Calculated properties

crystal  symmetry  theory  density of states within about 0.2 eV of the Fermi level [states/eV per atom]
monoclinic Ti$_{2}$TaSiGe$_{5}$  C2  SCAN+rVV10  0.310